With rev-vdW-DF2, we obtain for NiSBr in Pmmn a mean atomic volume of 19.9 Å^3/atom. Calculations on TaSbO₅ in I4mm with HSE06@PBE yield a calculated energy gap of 3.90 eV.